Calculated properties

C4HAs5 (space group P21/c); rVV10; V/N: 16.9 Å³ per atom
monoclinic AuInGeSe2S2 (space group C2); HSE06 hybrid DFT (remark: doubtful); hole effective mass (harmonic mean over directions): 0.423 m_e
TaNbPt14 (space group P-1); DFT (PBEsol); near-Fermi-level density of states (DOS, window half-width ≈ 0.4 eV): 0.814 states/eV per atom
tetragonal Hf6CuAuAl4 (space group I4/mmm); DFT-LDA; near-Fermi-level density of states (DOS, window half-width ≈ 0.4 eV): 0.714 states/eV per atom
trigonal CaMn2Sb2 (space group P-3m1), biaxially strained by +1% in the (0001) plane; PET-OMat-S (machine-learned potential) (remark: not the ground state; doubtful: it relaxed to a cell whose proportions differ from the given one's by over 8%); energy relative to the unstrained structure: 1.033 meV atom⁻¹; average in-plane stress (tensile positive): 0.640 GPa
rhombohedral TlUF6 (space group R-3); SOGGA; G_VRH: 7.64 GPa; polycrystalline Young's modulus (Hill): 19.69 GPa; elastic stiffness coefficient c11: 33.88 GPa; elastic stiffness coefficient c12: 13.07 GPa; elastic stiffness coefficient c13: 5.71 GPa; elastic stiffness coefficient c33: 26.04 GPa
HfFe4Zr (space group F-43m), on the lattice of HfFe4Pd; r2SCAN meta-GGA; elastic stiffness coefficient c44: 119.5 GPa; largest atomic spin magnetic moment: 2.304 Bohr magnetons; Poisson's ratio νH in the Hill approximation: 0.270; longitudinal sound speed in the polycrystalline material: 5.760 km/s; transverse acoustic velocity vT in polycrystalline form: 3.235 km/s; Debye characteristic temperature from elastic data: 447.9 K
BiAs5Se6Te3 (space group P3m1); rev-vdW-DF2; V/N: 25.5 Å³ per atom